Simulation summary

C4H8CdF4MoN2O4 (space group #154) by r2SCAN+rVV10 → ΔH_f -1.09 eV per atom
U2C2S (space group #15) by r²SCAN → ΔH_f -0.92 eV per atom
Y2Ti2Co15 (space group #166) by r²SCAN → ΔH_f -0.12 eV per atom
La2ScAlS6 (space group #14) by r²SCAN → ΔH_f -2.13 eV per atom
C5H6O2S3Se (space group P21/c) by r2SCAN+rVV10 → ΔH_f -0.18 eV per atom
MgSc5S6 (space group #12) by r²SCAN → ΔH_f -2.00 eV per atom
NiZr6N3 (space group P21/m) by r²SCAN → ΔH_f -1.24 eV per atom
FrSF5 (space group #62) by r²SCAN → ΔH_f -2.12 eV per atom
Na3Cd2NpSe6 (space group #12) by r2SCAN+rVV10 → ΔH_f -1.14 eV per atom
NbVMo (space group #74) by r²SCAN → ΔH_f -0.08 eV per atom
Hf4AuC2Bi (space group #187) by r²SCAN → ΔH_f -0.71 eV per atom
Mg5IrAg (space group #123) by r²SCAN → ΔH_f -0.21 eV per atom
Ba2SrMg9 (space group #166) by r²SCAN → ΔH_f -0.06 eV per atom
Cr2RhIr (space group #25) by r²SCAN → ΔH_f -0.21 eV per atom
Au4Zn3 (space group #148) by r²SCAN → ΔH_f -0.19 eV per atom
LaPtSb (space group #194) by r2SCAN+rVV10 → ΔH_f -1.32 eV per atom
CsEu2I5 (space group P21/c) by r2SCAN+rVV10 → ΔH_f -1.87 eV per atom
Pt4Ag (space group #166) by r²SCAN → ΔH_f -0.01 eV per atom
Zr2AuZn (space group #123) by r²SCAN → ΔH_f -0.39 eV per atom
CrO2Cl2 (space group #4) by r2SCAN+rVV10 → ΔH_f -1.34 eV per atom
C34H20F4O2 (space group #2) by r2SCAN+rVV10 → ΔH_f -0.15 eV per atom
C19H24N4O3 (space group #1) by r2SCAN+rVV10 → ΔH_f -0.20 eV per atom
V4CrAl (space group #10) by r²SCAN → ΔH_f -0.06 eV per atom
Rh2PtGa3 (space group P-3m1) by r²SCAN → ΔH_f -0.62 eV per atom